{"formula": "wurtzite GaSb (10-10)", "sg": "P63mc, no. 186", "case": "11.2 Å thick layer", "xc": "PBEsol+D3(BJ)", "electron affinity χ [eV]": 3.92, "lab value": "GaSb (zinc blende, F-43m): electron affinity = 4.06 eV"}
{"formula": "monoclinic TaSn3Se8", "sg": "C2/m, no. 12", "xc": "rev-vdW-DF2", "enthalpy of formation [eV/atom]": -0.44}
{"formula": "VO2(R)", "case": "(001) face, 4.3 Å thick layer", "xc": "r2SCAN meta-GGA", "max. atomic spin moment m_s [μ_B]": 0.919}
{"formula": "tetragonal SrAu2O4", "sg": "I41/a, no. 88", "case": "neutral missing Sr atom (v_Sr), vs. pure elements, 28 atoms/cell", "xc": "optB88-vdW", "remark": "doubtful: it includes the strain energy of another functional's geometry", "E_form [eV]": 9.90}
{"formula": "trigonal ordered In0.25Ga0.75N", "sg": "P3m1, no. 156", "case": "Si atom occupying a Ga lattice site (Si_Ga) (site 1 of 3), 1/12 substitution", "xc": "DFT (PBEsol)", "substitution energy E_sub [eV]": -0.48}
{"formula": "trigonal ScAgSn", "sg": "P31m, no. 157", "case": "neutral missing Sc atom (v_Sc), supercell of 27 atoms", "xc": "r2SCAN meta-GGA", "mean outward NN displacement Δr around the defect [Å]": -0.019, "displacement d_max of the most displaced host atom [Å]": 0.230}
{"formula": "trigonal Pt2NiCuAl5 (11-20)", "sg": "P3m1, no. 156", "case": "4.0 Å thick layer", "xc": "r2SCAN meta-GGA", "N(E) within ~0.2 eV of E_F [states/eV per atom]": 0.508}
{"formula": "InAlN2", "sg": "P3m1", "xc": "PET-OMat-S (machine-learned potential)", "V/N [Å³/atom]": 13.2}
{"formula": "rhombohedral ordered AlP0.5As0.5 (11-20)", "sg": "R3m, no. 160", "case": "9.9 Å thick layer", "xc": "PBE+D3(BJ)", "calculated direct band gap [eV]": 1.284}
{"formula": "cubic ordered Zn2Sn0.5Si0.5O4", "sg": "F-43m, no. 216", "xc": "PBEsol+D3(BJ)", "average electron effective mass [mₑ]": 0.24}
{"formula": "tetragonal CaFe2PAs", "sg": "I4mm, no. 107", "xc": "DFT-LDA", "V/N [Å³/atom]": 14.4}
{"formula": "orthorhombic MgGe2O5", "sg": "Cmcm, no. 63", "xc": "r2SCAN meta-GGA", "V/N [Å³/atom]": 10.6}
{"formula": "rhombohedral ordered GaSe0.5S0.5", "sg": "R3m, no. 160", "xc": "PBE+D3(BJ)", "V/N [Å³/atom]": 23.0}
{"formula": "orthorhombic ZrPtSi2 (100)", "sg": "Pmn21, no. 31", "case": "8.1 Å thick layer", "xc": "rev-vdW-DF2", "E_vac − E_F [eV]": 4.41}
{"formula": "hexagonal Mn3Sn", "sg": "P63/mmc, no. 194", "xc": "DFT-LDA", "remark": "doubtful", "N(E) within ~0.2 eV of E_F [states/eV per atom]": 1.311, "near-E_F spin polarization [%]": 55.41}
{"formula": "tetragonal ordered FeS0.5Se0.5", "sg": "P4mm, no. 99", "case": "isolated sheet, number of layers: 2", "xc": "DFT (PBE)", "remark": "doubtful", "calculated band gap [eV]": 0.00}